First-principles data

1. rhombohedral Co15SnC16O48 [R-3], gap: HSE06, wavelength: 589, thickness: 500: r2SCAN+U with independent particles and HSE06's gap optical absorption coefficient α at 589 nm 0.00 per μm, photovoltaic efficiency limit for an absorber thickness of 500 nm 0.9 %, electronic contribution to the relative permittivity at the independent-particle level 3.36, Abbe no. 35.5
2. Li12Fe4SbO3(HPO4)3(PO4)4(OH) [P1], gap: own, wavelength: 589, thickness: 500: r2SCAN+U with independent particles and r2SCAN+U's gap optical absorption coefficient α at 589 nm 0.00 per μm, photovoltaic efficiency limit for an absorber thickness of 500 nm 5.5 %, electronic contribution to the relative permittivity at the independent-particle level 2.97